Calculated properties

MoNiCu [P-6m2]; DFT-HSE06; calculated band gap 0.00 eV
Zn6Te5S [Cm], +2% biaxial strain in the (001) plane, other dimensions held; rVV10; energy relative to the unstrained cell 6.609 meV/atom; mean in-plane stress, positive in tension 1.827 GPa